Simulation summary

formula & functional & remark & Mo-Cl distance in the transition state (breaking bond) [Å] & Cl-H distance in the transition state (forming bond) [Å] & magnitude of the transition state's imaginary frequency (rigid slab) [cm-1] & net Bader charge on the adsorbate in the transition state [e] & zero-point correction to the forward barrier [eV] \\
\hline
reaction MoCl* + H* → Mo* + HCl* on Si-terminated hexagonal MoSi2(10-11) & rev-vdW-DF2 & the saddle is mainly another motion than the bond's breaking & 4.77 & 1.31 & 111 & -0.03 & -0.03 \\